Li6Cu5AuAs2OCl2 [P4/mmm]; DFT-r2SCAN; energy above competing phases 28 meV/atom; states at Fermi level 0.20 per eV per atom
monoclinic VOSe [P2₁/m]; r2SCAN+rVV10; volume 15 Å³/atom